DFT results

| Crystal | Space group | Case | Method | Result | experiment |
|---|---|---|---|---|---|
| alpha-NaS | P-62m | - | PET-OMAD-S (machine-learned potential) | energy of formation -0.84 eV/atom | formation enthalpy = -397 kJ/mol for Na2S2 (298 K) |
| C1 Hf1 N1 W1 | R3m, rhombohedral | at 5 gigapascals | GGA-PBE | density of states within about 0.2 eV of the Fermi level 0.308 states/eV per atom; mean Fermi velocity 6.601 10⁵ m/s | - |